Simulation summary

aqueous [Bi(C2H4NO2)2(H2O)4]⁺, square antiprismatic, singlet, ligand bound by 2 amine N and 2 carboxyl O; ligand, in any protonation state: glycinate
functional: B3LYP-D4/C-PCM with 12 explicit outer waters
avg. d(Bi–O_carboxyl): 2.361 Å
⟨r(Bi–N_amine)⟩: 2.494 Å
average Bi–O distance to the coordinated water molecules: 2.681 Å
number of H-bonds donated by the solute to the outer waters: 7
total number of HBs accepted from the outer solvating waters: 5